DFT results

Ni2MoO6 (Pbcn) was studied in r2SCAN+U, where its ρ equals 5.66 g/cm3 and its energy relative to the most stable decomposition products equals 174 meV atom⁻¹.

Within DFT-PBEsol, Rh2SiSb (P2_1/m, #11) is found to have a magnetization M of 0.00 μB per atom.

Within DFT (r2SCAN), TiCo2Ni (P4/mmm) is found to have a magnetization M of 0.45 μB per atom.

Within r2SCAN+rVV10, SrGa2Te4 (P4/nbm) is found to have a ΔH_f of -0.88 eV/atom.